Computed values

Al(CH3)3Cl_ads + MoCl4_ads → Al(CH3)2Cl_ads + Mo(CH3)Cl4_ads over Mo(111) by optB88-vdW//rev-vdW-DF2 (remark: the same calculation in rev-vdW-DF2 missed its lab check; the path may rise further; the barrier may be far too high, as the path may not begin at the reactant's lowest pose; only an estimate, as no saddle converged; further bonds break past the saddle) -> reaction barrier referenced to the separately adsorbed reactants 0.50 eV
surface reaction Al(CH3)3I* + ZrI3* → Al(CH3)2I* + Zr(CH3)I3* on Al-terminated D0_23-ZrAl3(110) by optB88-vdW//rev-vdW-DF2 (remark: the same calculation in rev-vdW-DF2 missed its lab check; an adsorbate has partly split; the saddle is only one stage's, and another may be higher; the barrier may be too low, as DFT didn't follow the whole path; DFT didn't follow the whole path) -> reaction barrier referenced to the separately adsorbed reactants 0.34 eV